Task: estimate the DFT-r2SCAN result for K2Al2Sb2O7 in #164.
Answer: static dielectric constant 7.1

Task: estimate the r²SCAN and r²SCAN+rVV10 result for Ba2TeF2 in I4/mmm.
Answer: static dielectric constant 11.0

Task: estimate the r²SCAN+U+rVV10 and HSE06 result for Mn3Sb2O4I4 in #64.
Answer: static dielectric constant 11.9

Task: estimate the r²SCAN+U and HSE06 result for titanium vanadium oxide (TiV3O8) in #1.
Answer: static dielectric constant 18.6

Task: estimate the r²SCAN+U and HSE06 result for monoclinic Ba2CoSi2O7.
Answer: static dielectric constant 9.0

Q: What does DFT-r2SCAN give for K2Zr(IO3)6 in #148?
A: The static dielectric constant is 15.0.

Task: estimate the r²SCAN+U+rVV10 and HSE06 result for Fe3Sb2O4Br4 in #64 (remark: has imaginary modes).
Answer: static dielectric constant 18.3

Task: estimate the DFT-r2SCAN result for lead phosphide (PbP7) in #14.
Answer: static dielectric constant 21.2